We ran DFT (PBE) on NbFeGe in Ima2 and found that its largest spin moment on one atom is 1.790 μB.

We ran r2SCAN meta-GGA on orthorhombic NiCrO4 in Cmcm, #63 (+0.5% uniaxial strain along [100]) and found that its largest spin moment on one atom is 1.585 μB, its energy relative to the unstrained cell is 0.152 meV/atom and its uniaxial stress, positive in tension is 0.948 GPa.